Computed values

CuAl₂Se₃Br₂ in P3̄m1, No. 164, element: Se / r2SCAN, with a core hole / mean Se 3d5/2 binding energy with a core hole: 55.01 eV / range of the Se 3d5/2 binding energies over the sites: 3.11 eV